Simulation summary

formula	space group	theory	atomic volume [Å³/atom]
Rb3Fe2Cl9	P-3m1	r²SCAN+U+rVV10	25